We ran SOGGA on the (100) surface of Ag3PTe4 in Pmn21 (4.3 Å film) and found that its electron affinity is 4.05 eV.
When orthorhombic RbNa2Bi in Pmmn is calculated with r2SCAN+rVV10, the V/N is 37.2 Å³/atom.
When a neutral vacant scandium site (VSc) (16-fold site) in monoclinic Sc3Cu2Al7 in C2/m (36-atom supercell) is calculated with r2SCAN, the avg. 1NN radial relaxation around the defect (+ outward, − inward) is 0.008 Å and the maximum host-atom displacement is 0.126 Å.
We ran DD-r2SCANH on orthorhombic dialuminum trisulfide in Cmc2_1 and found that its computed bandgap energy is 4.30 eV. In the lab, Al2S3 (α, P61) shows a band gap of 4.1 eV (300 K).
When Heusler MnCu2In(110) surface (thickness t = 8.6 Å) is calculated with LDA (remark: doubtful), the spin polarisation in the vicinity of the Fermi level is -26.25 %.
We ran HSE06 on lanthanum replacing yttrium (LaY) in a sheet of yttrium triiodide (substituted fraction x = 1/8) and found that its substitution energy is -0.34 eV.
We ran r2SCAN on zirconium replacing yttrium (ZrY) in tetragonal Y2MnIr4Si3 in P-4m2 (substituted fraction x = 1/8) (remark: not the ground state) and found that its substitution energy is 0.79 eV.
When tetragonal nickel diselenide in I4_1/amd is calculated with PBEsol, the electronic DOS in a window of about ±0.4 eV centered on the Fermi energy is 0.518 states/eV per atom.
We ran PBEsol on a (100) slab of CeCu2Si2 (approximately 8 Å thick, with La on the outermost Ce sites) and found that its computed bandgap energy is 0.00 eV.
When bromine replacing tellurium (BrTe) (next to 1 Ac, 3 Na and 2 Sb) in monoclinic Na2AcSbTe4 in P2/m (substituted fraction x = 1/16) is calculated with PBEsol (remark: doubtful), the substitution energy is -0.78 eV.
We ran r2SCAN on nickel replacing iron (NiFe) in cubic TaFe4Rh in F-43m (substituted fraction x = 1/16) (remark: doubtful: it includes the strain energy of another functional's geometry) and found that its substitution energy is -0.29 eV.
When the (11-20) surface of CaZnAsH in R-3m (10.2 Å film) is calculated with r2SCAN, the VBM depth below vacuum is 4.23 eV.
We ran HSE12 on monoclinic BiAs3S6 in P2_1/m and found that its computed bandgap energy is 1.62 eV.
We ran HSE06 on iron replacing zinc (FeZn) (site 1 of 2) in monoclinic MgCd3Zn2O6 in Pm (substituted fraction x = 1/4) (remark: doubtful: the moment doesn't fit the electron count, so bands are partly filled on this k-mesh) and found that its computed largest eigenvalue gap in the neighborhood of the Fermi level is 1.385 eV, its computed E_gap (HOMO-LUMO) is 0.000 eV, its total spin magnetic moment of the cell is 4.5 μ_B and its maximum spin magnetic moment on a single atom is 3.901 μ_B.
When VCr3 in Cmcm is calculated with SOGGA, the electronic DOS in a window of about ±0.2 eV centered on the Fermi energy is 0.549 states/eV per atom.
When tetragonal Cs2KMoBr4Cl2 in I4/mmm is calculated with optPBE-vdW (remark: doubtful), the hole effective mass mh* harmonically averaged over directions is 2.926 m0.
We ran PBEsol on cadmium replacing silver (CdAg) (next to 8 Ag and 4 Au) in tetragonal Au2Ag3 in I4/mmm (substituted fraction x = 1/15) and found that its substitution energy is -0.31 eV.
We ran r2SCAN on the (10-10) surface of Sr6Pt2Au in P-31m (12.9 Å film) and found that its work function φ is 2.68 eV.
When Ca substituting for Cu in Cu2ZnI4 in I-42m (1 in 10) is calculated with r2SCAN+D3(BJ)-ATM (remark: doubtful), the substitution energy is -1.34 eV.
We ran PBEsol on orthorhombic Hf3Rh2CuGaAl2(010) surface in Amm2 (thickness t = 6.2 Å) and found that its work function φ is 4.26 eV.
We ran optB88-vdW on a neutral palladium-on-scandium antisite defect (PdSc) (14-fold site) in tetragonal Sc3PdAg2 in P4/mmm (24-atom supercell) and found that its electronic DOS in a window of about ±0.4 eV centered on the Fermi energy is 0.894 states/eV per atom.
When lead replacing vanadium (Pb_V) in tetragonal MgV2O4 in I4_1/amd (substituted fraction x = 1/8) is calculated with r2SCAN, the unit cell dimension a is 6.024 Å, the c lattice constant is 8.604 Å, the avg. dopant–NN distance (6 neighbors) is 2.380 Å and the atomic volume change ΔΩ/Ω0 is 6.095 %.
We ran PET-OMat-S (machine-learned potential) on rhombohedral Sc2SiS in R-3m and found that its bulk modulus B0 is 79 GPa.
We ran HSE06 on orthorhombic CaAu2Al(100) surface in Pnma (thickness t = 7.5 Å) and found that its work function φ is 4.12 eV.
We ran r2SCAN on tetragonal CaYSe2F(100) surface in P4/nmm (thickness t = 5.9 Å) (remark: doubtful: the cell's symmetry or starting geometry may have kept it from a lower structure) and found that its computed bandgap energy is 0.00 eV.
We ran LDA on a 2D sheet of monoclinic Zr3S2Se3Te in Cm (1-layer slab) (remark: doubtful: the gap is so narrow that the bands may be crossed or inverted) and found that its computed Eg^dir is 0.167 eV.
When the (110) surface of Ir3Pt in P4/mmm (7.7 Å film) is calculated with r2SCAN, the work function φ is 5.63 eV.
We ran B3LYP on tetragonal Cs2NaLiSe2 in P-4m2 and found that its computed bandgap energy is 3.79 eV.
When the (100) surface of Fe4ZnGa in C2/m (7.0 Å film) is calculated with HSE06 (remark: doubtful: the cells may differ in a second way, such as a distortion that only some of them made, so their differences needn't come from the stated change), the net magnetic moment μ is 1.86 μ_B/atom.
We ran DD-r2SCANH on a neutral vacant cadmium site (VCd) (site 2 of 3) in monoclinic Cd3Ga2GeO8 in Cm (28-atom supercell) (remark: doubtful) and found that its computed largest eigenvalue gap in the neighborhood of the Fermi level is 1.473 eV.
We ran PBEsol on trigonal ZrW2CrMo2N6 in P312 and found that its electronic DOS in a window of about ±0.4 eV centered on the Fermi energy is 0.490 states/eV per atom.
We ran SG4 on Cd substituting for Sn in Ta3Sn in Pm-3n (25% Cd) and found that its electronic DOS in a window of about ±0.4 eV centered on the Fermi energy is 1.110 states/eV per atom.